Simulation summary

Formula	Space group	System	Functional	Remark	Result
C2H4 on η2-CuAl(001) with mixed Al/Cu termination (cell axes ordered b < c < a)	-	-	detailed balance with unit sticking on optB88-vdW//rev-vdW-DF2	the same calculation in rev-vdW-DF2 missed its lab check on binding energies	log10 of the desorption rate constant in s⁻¹ (200 °C) 1.5; log10 of the desorption rate constant in s⁻¹ (300 °C) 4.2; log10 of the desorption rate constant in s⁻¹ (400 °C) 6.0
SiO2(101) (α-cristobalite, 4.9 single silanols/nm²)	-	band of the Ru-N stretch of NH2 bonded to N and Ru (mixed with the skeletal bend at NH bonded to N and Ru; one mode per cell) at the reacting site after the step O-Ru(EtCp)* + N2H4 → O-Ru(NHNH2)* + EtCpH (earlier: Ru(EtCp)(dmpd) binds at O-H and loses dmpd as Hdmpd; dmpd = 2,4-dimethylpentadienyl), 1.6 nm² surface cell	r2SCAN+rVV10	such values missed their lab check in r2SCAN+rVV10; the product may have lower forms; less sure, as it couples to atoms that were held	harmonic wavenumber 453 cm-1; harmonic wavenumber with D in place of H 417 cm-1
zinc-blende indium monophosphide	-	diffusion of interstitial Al, path: the lowest for long-range travel, charge +1	DFT (PBEsol)	-	migration barrier 0.88 eV
Mo (molybdenum)	Im-3m	ordered alloy with manganese at a site fraction x = 1/16 on the molybdenum sublattice, charge-neutral Mo15Mn cell with Pm-3m symmetry	DFT (PBEsol)	may be of another magnetic state	mean lattice constant a (of the host's cell) 3.115 Å